- Janus SnSSe (space group P3m1, no. 156), (0001)-plane biaxial strain: +0.8%: PBE+D3(BJ) energy relative to the unstrained cell 1.204 meV/atom, mean in-plane stress, positive in tension 0.989 GPa
- TaNbSe5 (space group Cm): DFT (PBE) volume 32 Å³ per atom
- rhombohedral Sc₂Y₃In₃O₁₂ (space group R3, no. 146): RPBE (remark: doubtful: it includes the strain energy of another functional's geometry) formation energy -2.6 eV per atom
- monoclinic Cu₂Al₂Se₃Te (space group C2, no. 5), uniaxial strain ε = +1.6% along [100]: DFT (PBE) volume 24 Å³ per atom